compound, system, method, remark, result
amorphous GeSe, "reaction Ge-Ge + HCl → Ge-Cl + H-Ge of one molecule with one Ge-Ge bond, at one 2.52 Å bond picked as typical, with the attacked Ge bonded to 4 Ge, and the leaving Ge to 2 Se and 2 Ge at angles of 85°, 114° and 120° to the bond, before the molecule comes", r2SCAN+rVV10, a learned potential made the glass, Bader charge of the attacked Ge 0.08 e; Bader charge of the leaving Ge 0.54 e
GeSe2 glass, "reaction Ge-Se + H2 → Ge-H + H-Se of one molecule with one Ge-Se bond, precursor state, intact molecule beside a representative 2.37 Å bond in a 98° Ge–Se–Ge bridge, target Ge bound to 4 Se, departing Se to 2 Ge", r2SCAN+rVV10, a learned potential made the glass, Bader charge of the attacked Ge 0.99 e; Bader charge of the leaving Se -0.49 e; Bader charge of the molecule's attacking H -0.02 e; Bader charge of the transferred H 0.00 e